1T-NbSe2 in P-3m1, Sb substituting for Nb, 1 in 9 by r²SCAN+D3(BJ) => lattice constant a 3.555 Å, lattice constant c 6.159 Å, mean distance from the doped site to its 6 nearest neighbours 2.659 Å, change in volume per atom 2.752 %
NaLiNb₂Se₄(101̄0) in P3̄m1, trigonal, 6.1 Å thick film by hybrid DFT (HSE06) => calculated smallest direct gap 0.527 eV
RbTlBr3 in R-3, Hg substituting for Tl (site 1 of 2), 1 in 6 by DFT (PBEsol) => calculated widest gap near the Fermi level 0.879 eV, calculated gap between filled and empty levels 0.000 eV
In₄Sb₂Te₉ in C2/m, monoclinic by DFT-LDA => density of states within about 0.4 eV of the Fermi level 0.348 states/eV per atom
KTlCdSnTe4 in I222 by DFT (r2SCAN) => volume 34 Å³ per atom
In₄Ga₄Al₄P₁₁N in Fmm2, orthorhombic by DFT (PBEsol) => calculated band gap 0.8 eV
Ta₃Nb₃Co₇ in R3m, rhombohedral, W replacing Ta (16-fold site), 1 of 12 replaced by hybrid DFT (HSE06) (remark: doubtful: it includes the strain energy of another functional's geometry) => substitution energy 0.8 eV
Fe7Ir in I4/mmm by DFT (PBEsol) => density of states within about 0.4 eV of the Fermi level 0.908 states/eV per atom, spin polarisation near the Fermi level 17.95 %, largest spin moment on one atom 2.456 μB